Simulation summary

- In2SbAlP3As [Pm]: PBEsol density of states N(E) averaged over approximately EF ± 0.4 eV 0.124 states/eV per atom, highest zone-center phonon frequency of the computed cell 434.7 1/cm
- CdPbGeO4 [Pmc2_1], on the lattice of CdSnGeO4: PBEsol+U density of states N(E) averaged over approximately EF ± 0.4 eV 0.088 states/eV per atom
- Sn2GeSi9 [P3m1], +1.2% uniaxial strain along [0001]: LDA density of states N(E) averaged over approximately EF ± 0.4 eV 0.130 states/eV per atom
- ZrTaNb4N6 [P-6m2]: r2SCAN density of states N(E) averaged over approximately EF ± 0.4 eV 0.243 states/eV per atom